Calculated properties

MgO(100) (clean surface), surface Mg atom (bonded to 5 O, and to F of the adsorbate; level with the adsorbate-free surface's top heavy atom) beside intact adsorbed XeF2, coverage = 0.71/nm2; HSE06 ΔSCF on r2SCAN+rVV10 geometries (remark: its lab check passed, but had no case like this; its calibration, in a metal, may not carry over; at best metastable, as a reacted form is lower); core-level Mg 2p3/2 binding energy (from the vacuum level of the adsorbate-free surface, calibrated to one measured line): 53.75 eV